With PBE, we obtain for Mg3Cd3S3TeSe2 (No. 157) a formation energy of -0.90 eV atom⁻¹.
As measured, HfO2 (P21/c) has a formation enthalpy of -1144.7 kJ/mol, or -3.9547 eV/atom (monoclinic, 298 K). With SevenNet-0 (machine-learned potential), we obtain for monoclinic HfO2 (P21/c) a formation energy of -3.59 eV atom⁻¹.